| Compound | Symmetry | Theory | Volume per atom [Å³ per atom] |
|---|---|---|---|
| trigonal Ir11 La4 | P-3m1, #164 | r2SCAN+rVV10 | 18.4 |